{"formula": "ZnK2MgH4F2", "sg": "I4/mmm", "xc": "HSE06", "remark": "doubtful: the cell and its end members may not have kept one structure", "MgK2ZnF6–MgK2ZnH6 mixing energy (Fm-3m endmembers as reference) [meV atom⁻¹]": -4.739}
{"formula": "MgK2ZnH2F4", "sg": "I4/mmm", "xc": "PBEsol", "remark": "doubtful: the cell and its end members may not have kept one structure", "MgK2ZnF6–MgK2ZnH6 mixing energy (Fm-3m endmembers as reference) [meV atom⁻¹]": -34.10}